Within r2SCAN (VASP), In substituting for Al at an intrinsic stacking fault (ISF) on (111) in aluminum nitride (AlN) in No. 216 (in the q = 0 charge state) is found to have a net atomic charge of In from Bader analysis, site nearest the fault plane of 1.5 e, a minimum In–N separation for the site nearest the fault plane of 2.094 angstrom, an In off-site displacement (site nearest the fault plane) of 0.01 angstrom, a Bader charge on In in the bulk-like region far from the fault of 1.5 e, a shortest In–N bond length far from the fault of 2.096 angstrom and an In off-site displacement (far from the fault plane) of 0.01 angstrom.
P42/nmc tetragonal ZrO2 containing 6.25% barium and 6.25% molybdenum on the metal sites (zero pressure, one Zr28Ba2Mo2O64 SQS) was studied in r2SCAN+rVV10 (remark: the tetragonal cell is distorted, and is tetragonal only on average), where its average Z*_Born(Ba) equals 2.87 e, its average Z*_Born(Zr) equals 5.45 e, its average Z*_Born(Mo) equals 5.86 e and its average Z*_Born(O) equals -2.66 e.
the gas-phase dissociative electron attachment e⁻ + SiH2F(NsBu2) → SiH2F⁻ + NsBu2 was studied in r2SCAN-D4//ωB97X-D3(BJ) (remark: not checked against measurements), where its 0 K thermochemical limit for the reaction equals 2.48 eV.
Within DFT-PBEsol, CrB-type vanadium monoboride in No. 63 (remark: not checked against measurements) is found to have an aa component of the squared intraband plasma frequency, (ħω_p,aa)² of 12.7 eV², a bb component of the squared intraband plasma frequency, (ħω_p,bb)² of 20.5 eV² and a (ħω_p,c)² of 19.8 eV².
Within DFT-HSE06, a Zn_i center in B20 ruthenium monosilicide is found to have a Zn–Si nearest-neighbour bond length for charge +2 of 2.14 angstrom, a Zn–Si nearest-neighbour bond length for charge +1 of 2.14 angstrom and a Zn–Si nearest-neighbour bond length for charge 0 of 2.14 angstrom.
Au adatom on a freestanding 2H-WSe2 monolayer was studied in dielectric-dependent range-separated hybrid r2SCAN (remark: such values missed their lab check), where its (+1/0) level relative to the valence band maximum equals 0.38 eV, its donor ionization energy (+1/0) equals 2.19 eV, its defect level ε(+1/0) with respect to the vacuum level equals -5.38 eV, its acceptor ionization energy (0/-1) equals 1.90 eV, its (0/-1) level's depth below the conduction band minimum equals 0.68 eV and its defect level ε(0/-1) with respect to the vacuum level equals -3.87 eV.
the gas-phase dissociative ionization e⁻ + YH(OMe)2 → Y(OMe)2 + H⁺ + 2 e⁻ was studied in CCSD(T)//ωB97X-D3(BJ) (remark: not checked against measurements), where its 0 K thermochemical limit for the reaction equals 16.53 eV.
The In_Hf–N_O center in monoclinic hafnia (charge state +1, 3-fold coordinated O site, C1 symmetry) was studied in DFT-r2SCAN, where its N–O bond length at the defect equals 1.406 angstrom and its net μ_spin equals 1 μ_B.
Within r2SCAN ΔSCF, non-crystalline In–Ga–Zn oxide with [In]:[Ga]:[Zn] = 3:1:2 (non-defective) (remark: such values missed their lab check; a learned potential made the glass) is found to have a change in the mean binding-energy difference O 1s less In 3d (relative to crystalline In2O3, highest of 7 quenched samples) of 0.12 eV, a 1σ variation of the shift in mean ΔBE(O 1s − In 3d) across 7 quenched models of 0.06 eV, a change in the mean binding-energy difference O 1s less Zn 2p (relative to crystalline ZnO, mean over 7 quenched samples) of -0.41 eV, a change in the mean binding-energy difference O 1s less Zn 2p (relative to crystalline ZnO, lowest of 7 quenched samples) of -0.47 eV, a change in the mean binding-energy difference O 1s less Zn 2p (relative to crystalline ZnO, highest of 7 quenched samples) of -0.31 eV and a 1σ variation of the shift in mean ΔBE(O 1s − Zn 2p) across 7 quenched models of 0.06 eV.
the 180° domain wall on (11-20) in wurtzite Zn0.667Mg0.333O (the armchair inversion boundary, one random arrangement of 240 sites) was studied in r2SCAN+rVV10, where its l_av(Zn), domain interior equals 1.971 angstrom, its l_av(Mg), domain interior equals 1.961 angstrom, its ⟨d(Zn)⟩ at the DW equals 1.971 angstrom and its ⟨d(Mg)⟩ at the DW equals 1.958 angstrom.
Within ωB97M-V//r2SCAN+rVV10, clean GaN(10-10) with adsorbed O3 (coverage 1.01 per nm², reacted: split into O2 (on Ga) and O (on N), 1 O-O bond opened) (remark: not checked against measurements; other products may be lower) is found to have a reactive chemisorption energy, gas-phase reference (negative = exothermic) of -3.28 eV.
Within DFT-r2SCAN, the Σ7(321)[-111] symmetric tilt GB of CsCl-type NiAl with Ni replacing Al (1.09 solutes per nm² of boundary) is found to have a nearest-neighbor Ni-Al distance (shortest) of 2.43 angstrom, a smallest distance between two Ni atoms of 2.44 angstrom, a q_Bader(Ni solute) of -0.58 e and a dilation normal to the GB plane relative to the clean GB of -0.04 angstrom.
Within r2SCAN+rVV10, a surface Co atom (bonded to 7 Si, and to Cl and Ti of the adsorbate; 0.4 Å below the adsorbate-free surface's top heavy atom) beside reacted TiCl4 (split into Cl3Ti (on Co and Si) and Cl (on Co and Si)) on pristine CoSi2(111) terminated by a complete Si–Co–Si triple layer (adsorbed at an areal density of 0.91/nm²) (remark: other products may be lower) is found to have a shortest Co-Si bond distance of 2.29 angstrom, a distance from Co to its farthest bonded Si neighbor of 2.51 angstrom, a cobalt–chlorine bond distance to the adsorbate of 2.40 angstrom and a cobalt–titanium bond distance to the adsorbate of 2.75 angstrom.
Within a mean-field microkinetic model on rev-vdW-DF2 (worse than guessing on published processes), thermal ALD of Ru on Ru(0001) from RuCp2, then O2 (doses: 10 Pa for 2 s then 100 Pa for 10 s, with 5 s purges) (remark: this model missed its lab check; the model has no sink for the precursor's carbon, so any that stays limits growth; no growth of Ru, with solid RuO2 favoured; that may be false, as this functional puts deposition too far uphill) is found to have a net GPC (Ru, 100 °C) of 0.00 atoms/nm² and a net GPC (Ru, 200 °C) of 0.00 atoms/nm².
BH2Cl/Mo(110) was studied in optB88-vdW//rev-vdW-DF2 (remark: the same calculation in rev-vdW-DF2 missed its lab check), where its surface binding energy of the adsorbate, E_b (negative if bound) equals -2.60 eV and its ΔE_f (vs. BH3(g), HCl(g), H2(g)) equals -3.56 eV.
gaseous Ge(OH)3⁻ (singlet, anion of: trihydroxogermanium) was studied in ωB97X-D3(BJ), where its net Hirshfeld charge on the Ge atom equals 0.06 e and its net charge of each hydroxo group from Hirshfeld population analysis equals -0.35 e.
Within LAK on r2SCAN geometries, a Ga atom (bonded to 4 O; to 5 O without the defect; 3.69 Å from the defect) at an O vacancy (charge +2; the missing O was bonded to 3 Ga; nearest metals Ga at 2.4 Å, Ga at 2.4 Å, Ga at 3.0 Å, Ga at 3.2 Å and Ga at 3.5 Å) in amorphous-phase Ga2O3 (remark: such values missed their lab check; a learned potential made the glass; includes a lasting rearrangement of the glass) is found to have a nuclear quadrupole coupling constant C_Q of ⁷¹Ga of -20.9 MHz.
Within r2SCAN ΔSCF on r2SCAN+rVV10 geometries, an O atom (in OH; bonded to H, and to Ta of the surface) of reacted H2O (split into OH (on Ta) and H (on N)) on bare cubic TaN(100), distorted (coverage 0.65 per nm²) (remark: its lab check passed, but had no case like this; the thin slab distorts; the surface is metastable, as it has a lower form; the slab is probably too thin, so it may be 0.4 eV off; other products may be lower) is found to have an E_B(O 1s) (E_F = 0, calibrated to one experimental line) of 531.55 eV.
the aqueous species In(NH2OH)(H2O)5³⁺ (octahedral, singlet, ligand bound by 1 O on N, protonated at amine N; ligand, in any protonation state: hydroxylamine) was studied in ωB97M-V/SMD//B3LYP-D4 with no outer waters, where its HOMO level equals -11.389 eV, its lowest virtual orbital energy ε_L (possibly a diffuse state) equals -0.187 eV, its continuum solvation free energy ΔG_solv equals -1912.0 kJ mol⁻¹ and its molecular dipole moment referenced to the center of mass equals 9.99 D.
Within r2SCAN ΔSCF on r2SCAN+rVV10 geometries, a surface W atom (bonded to 10 W, and to F of the adsorbate; level with the adsorbate-free surface's top heavy atom; one of 4 alike) beside intact adsorbed MoF6 on clean W(110) surface (adsorbed at an areal density of 0.88/nm²) (remark: its lab check passed, but had no case like this; partly dissociated, with a bond stretched by over 18%; at best metastable, as a reacted form is lower) is found to have an E_B(W 4f7/2) (E_F = 0, calibrated to one experimental line) of 31.44 eV, a ΔBE(W 4f7/2) vs. the substrate peak of 0.05 eV, an initial-state contribution to the W 4f7/2 core-level shift relative to the substrate peak of 0.21 eV and a W 4f7/2 XPS shift due to final-state effects, measured from the substrate's own peak of -0.16 eV.
the gas-phase dissociative electron attachment e⁻ + AlH2(NHMe) → AlH2⁻ + NHMe was studied in B2GP-PLYP-D3(BJ)//ωB97X-D3(BJ) (remark: not checked against measurements), where its 0 K thermochemical limit for the reaction equals 3.40 eV.
Within r2SCAN+rVV10, the reaction O-H* + Hf(NMe2)4 → O-Hf(NMe2)3* + HNMe2 (first ligand exchange) on La2O3 (0001) (hexagonal, hydroxylated, 10.0 OH/nm²) (surface supercell of 1.20 nm²) is found to have a difference in zero-point energy between the transition state and the adsorbed state of -0.06 eV, a ZPE correction to the transition state energy, referenced to the separated reactants of -0.06 eV, a zero-point correction to E_ads before reaction of 0.00 eV and a zero-point energy correction to the reaction energy from the separated reactants to the separated products of 0.08 eV.
Within ωB97X-D3(BJ), gaseous SiCl2(OiPr) (name: dichloro(isopropoxo)silicon) is found to have an isopropoxide Hirshfeld spin population of 0.11.
The reaction O-H* + O-Si(SiCl3)Cl2* → (O)2Si(SiCl3)Cl* + HCl (later ligand exchange; following O-H* + Si2Cl6 → O-Si(SiCl3)Cl2* + HCl; the grafted Si is bonded to one O of the surface; SiCl3 = trichlorosilyl) on OH-covered a-SiO2 with 4.1 OH nm⁻² (surface supercell of 1.45 nm²) was studied in r2SCAN+rVV10 (remark: not checked against measurements; may be largely strain; one patch of a glass that a learned potential made), where its energy of reaction to the separated products equals 1.05 eV, its reaction energy, final state = products on the surface before desorption equals 0.75 eV and its product desorption energy equals 0.30 eV.
Within r2SCAN on r2SCAN+rVV10 geometries, the adsorbed product of the step Hf(NEtMe)4 → Hf(NEtMe)3* + NEtMe* on bare Si(100), with buckled dimers (p(2×2)) (coverage 0.85 per nm²) (remark: the product may have lower forms) is found to have a vacuum-level shift upon adsorption (vs. the adsorbate-free surface) of -1.70 eV.
N2O adsorbed on fluorinated monoclinic ZrO2(-111), with 18.0 F per nm² (coverage 0.75 per nm², intact) was studied in r2SCAN+rVV10 (remark: not checked against measurements; the surface is metastable, as it has a lower form), where its adsorption energy, negative when adsorption is favourable equals -0.38 eV.
Within LAK on r2SCAN geometries, a Ga atom (bonded to 4 O; 2.36 Å from the defect) at an O vacancy holding two H (charge +2; as one H on metal and a hydroxyl; the missing O was bonded to 1 In, 1 Ga and 2 Zn; nearest metals Ga at 1.8 Å, In at 2.1 Å, Zn at 2.4 Å, Zn at 2.5 Å and In at 3.5 Å) in melt-quenched amorphous InGaZnO4 (quench rate 270 K/ps) (remark: such values missed their lab check; a learned potential made the glass; the sign means little, as η is near 1) is found to have a nuclear quadrupole coupling constant C_Q of ⁷¹Ga of -11.9 MHz.
P21/c HfO2 with 6.25% of the cations replaced by Lu and 6.25% by Nb (zero pressure, one Hf28Lu2Nb2O64 SQS) was studied in DFT (LDA) (remark: not checked against measurements), where its ε_∞ (mean) equals 5.09.
an O vacancy near the interface in HfO2/SiO2/Si(001) (0.5 Å into the amorphous SiO2 from interface 2, the first interface of SiO2 with HfO2, at a site bonded to 2 Hf + 1 Si) was studied in DFT-r2SCAN (remark: one site in one model; shallow levels aren't counted; the defect moves or rebonds away from this site), where its energetically favored charge state with E_F at the VBM of silicon equals 2 e and its stable charge state at the Si CBM equals 0.00 e.
A Cr_B center in c-boron nitride (+1 charge state with 2 unpaired e⁻) was studied in DFT-r2SCAN, where its Cr-N bond length (4 nearest N atoms) equals 1.77 angstrom and its stretching force constant between chromium and each of its 4 nearest nitrogen atoms equals 24.5 eV/Å².
Zr5Pb3Sn in No. 193 (r2SCAN-relaxed structure) was studied in PBEsol + Boltzmann transport with a constant mean free path (remark: not checked against measurements), where its transverse Lorentz-force magnetoresistance Δρ/ρ (mean over three axes, B × MFP = 100 T nm) equals 5.2 %, its transverse Lorentz-force magnetoresistance Δρ/ρ (mean over three axes, B × MFP = 1000 T nm) equals 91 %, its ordinary (orbital) longitudinal magnetoresistance averaged over three axes at a field–mean-free-path product of 100 T nm equals 2.3 % and its ordinary (orbital) longitudinal magnetoresistance averaged over three axes at a field–mean-free-path product of 1000 T nm equals 27 %.
Within DFT-HSE06, an added Ti atom (bonded to 6 O at 2.14 to 2.67 Å and 1 Si at 2.61 Å; at the interface) at Ti on Hf's site (charge -4; spin moment 2 μB; at the interface) in a stack of amorphous HfO2 on amorphous SiO2 (remark: one small model of the interface; includes a wider rearrangement of the stack; atoms move off their sites) is found to have a ground-state IAO charge of Ti of 0.99 e.